Computed values

Calculations on CuGaSe2 containing 10^19 Be atoms/cm³, grown at 850 °C, anion richness 1 (0 = anion-poor, 1 = anion-rich) and copper share 1 with VASP (PBEsol with hybrid band edges) yield a log10 hole carrier concentration (cm-3) of 18.37, an acceptor level above the valence band maximum of 0.0578 eV and a supersaturation of the dopant of -0.430 eV.
With our DFT code (r²SCAN), we obtain for WS2 (dopant: Ta, doping density: 10^20/cm³, growth: 900 °C at anion share 0.6) a log10 hole carrier concentration (cm-3) of 20.00 and a supersaturation of the dopant of -0.404 eV.
With VASP (PBEsol), we obtain for GaAs (dopant: Zn, doping density: 10^17/cm³, growth: 900 °C at anion share 0.75) a log10 hole carrier concentration (cm-3) of 17.00, a log10 of the compensating charge density in e/cm³ of 15.43, a log₁₀(solubility/cm⁻³) of 20.86 and a supersaturation of the dopant of -1.53 eV.
Calculations on SnSe (dopant: Na, doping density: 10^19/cm³, growth: 500 °C at anion share 1) with VASP (PBEsol with hybrid band edges) yield a log10 hole carrier concentration (cm-3) of 19.23, a log10 of the compensating charge density in e/cm³ of 14.15, a log₁₀(solubility/cm⁻³) of 20.05 and a supersaturation of the dopant of -0.318 eV.
With VASP (PBEsol with hybrid band edges), we obtain for the 4H polytype of SiC containing 10^17.5 Al dopant atoms/cm³ after growth at 1850 °C in a 10^−1 bar hydrogen ambient with anion share 1 (remark: hydrogen from H2 or its compound with the anion, whichever gives it the lower chemical potential) a log10 hole carrier concentration (cm-3) of 15.56, a log10 of the compensating charge density in e/cm³ of 13.89, a log₁₀(solubility/cm⁻³) of 19.89 and a supersaturation of the dopant of -1.62 eV.
Calculations on phosphorus-doped ZnTe with a dopant concentration of 10^17.62 cm⁻³, grown at 1000 °C with anion share 0.31 and a hydrogen partial pressure of 10^0 bar with VASP (PBEsol) yield a log10 hole carrier concentration (cm-3) of 18.63, an acceptor level above the valence band maximum of 0.0447 eV, a log₁₀(solubility/cm⁻³) of 20.28 and a supersaturation of the dopant of -1.07 eV.
Calculations on SiGe alloy (Ge fraction: 40%, dopant: B, doping level: 10^20/cm³, growth temperature: 475 °C) with VASP (PBEsol with hybrid band edges) yield a log10 hole carrier concentration (cm-3) of 20.00 and a supersaturation of the dopant of 0.689 eV.
With our DFT code (r²SCAN), we obtain for GaSb, doped with 10^18.43 cm⁻³ Cd, grown at 500 °C with anion share 0.9 a log10 hole carrier concentration (cm-3) of 18.43, an acceptor level above the valence band maximum of 0.0120 eV, a log₁₀(solubility/cm⁻³) of 20.09 and a supersaturation of the dopant of -0.492 eV.